- Ba2YBiO6 [R-3]: DD-r2SCANH with spin-orbit coupling excess of the least direct gap over the band gap by DD-r2SCANH 0.00 eV
- CsTeF5 [Pnma]: DD-r2SCANH with spin-orbit coupling excess of the least direct gap over the band gap by DD-r2SCANH 0.01 eV